Computed values

1. hydroxylated (0001) surface of α-Al$_2$O$_3$ at a bridging OH coverage of 15.3 nm⁻², band of the Si-N stretch of N bonded to two C and Si (one mode per cell) at the reacting site before the step O-H* + O-SiMe2(NMe2)* → (O)2SiMe2* + HNMe2 (earlier: SiMe2(NMe2)2 binds at O-H and loses NMe2 as HNMe2), supercell cross-section 1.4 nm²: r2SCAN+rVV10 (remark: not checked against measurements; less sure, as it couples to atoms that were held) surface-normal component of the infrared intensity per cell 5.9 km/mol
2. NiSi2 in Fm-3m, Ta on Si's site: r2SCAN Bader charge on Ta 1.27 e, Ta magnetic moment 0 μB, V$_{rel}$ 7.8 Å^3, nearest Ta–Ni separation 2.45 Å, nearest Ta–Si separation 2.70 Å
3. gas-phase abstraction Sc(acac)3 + H → Sc(CH3C(O)CHC(CH2)O)(acac)2 + H2, acac: acetylacetonate: PBE0-D3(BJ)//ωB97X-D3(BJ) (remark: the same calculation in ωB97M-V missed its lab check on activation energies) H(TS) − H(separated reactants) at 298 K on the doublet (S = 1/2) surface 14.5 kJ mol⁻¹
4. amorphous indium gallium zinc oxide with an atomic ratio of In:Ga:Zn = 2:1:2, O atom (bonded to 2 In and 1 Ga at 1.85 to 2.07 Å), quenched sample no. 6, free of defects: LAK on r2SCAN geometries (remark: such values missed their lab check; a learned potential made the glass) nuclear quadrupole coupling constant C_Q of ¹⁷O 4.50 MHz
5. gas-phase ligand exchange WO2Cl2 + Al(N(CH3)2)3 → WO2(N(CH3)2)Cl + Al(N(CH3)2)2Cl: collision theory for hard spheres 5 Å across (remark: not checked against measurements; no saddle was found, and the real rate may be far lower; the pair may be trapped as a complex) log10 k$_∞$ at 100 °C (upper limit, k$_∞$ in cm³ molecule⁻¹ s⁻¹) -9.7, log10 k$_∞$ at 200 °C (upper limit, k$_∞$ in cm³ molecule⁻¹ s⁻¹) -9.6, log10 k$_∞$ at 300 °C (upper limit, k$_∞$ in cm³ molecule⁻¹ s⁻¹) -9.6, log10 k$_∞$ at 400 °C (upper limit, k$_∞$ in cm³ molecule⁻¹ s⁻¹) -9.5
6. an O vacancy with added H near the interface of amorphous HfO2 on amorphous SiO2, 2.0 Å into the amorphous HfO2 from interface 1: TASK (remark: one site in one model; the glass itself may hold the carrier; includes a wider rearrangement of the stack; the same calculation in HSE06 missed its lab check) ε(+1/-1) − E$_{VBM}$, a-HfO$_2$ 4.41 eV, ε(-1/-3) − E$_{VBM}$, a-HfO$_2$ 4.44 eV
7. the reaction Si3H8* → SiH3SiH2SiH2* + H* on Si-terminated HfSi(210) (axes b < c < a): optB88-vdW//rev-vdW-DF2 (remark: the same calculation in rev-vdW-DF2 missed its lab check) E$_{TS}$ − E(gas-phase reactant) -2.00 eV
8. Ge(100)-(2×1), with one OH and one H on each dimer, and every OH on the same side of the row, O atom (in C9H21O3Ti; bonded to C and Ti; one of 3 alike) of the adsorbed product of the step O-H* + Ti(OiPr)4 → O-Ti(OiPr)3* + iPrOH, coverage 0.78 per nm²: PBEsol ΔSCF on r2SCAN+rVV10 geometries (remark: not checked against measurements; the product may have lower forms) ΔE$_B$(O 1s) relative to O bonded to C and Ti in the free TTIP molecule -0.52 eV